Computed values

crystal  space group  case  functional  r2SCAN+U BTE mode-averaged phonon linewidth normalized by frequency at 100 K [%]  coherence fraction κC/κL at 100 K (r2SCAN+U, BTE) [%]
K₄Fe(P₃O₉)₂·4H₂O  P-1  temperature: 100  Boltzmann equation in r2SCAN+U  3.84  23.70
BaCuAsO₄F  P2₁2₁2₁  temperature: 100  Boltzmann equation in r2SCAN+U  1.10  3.82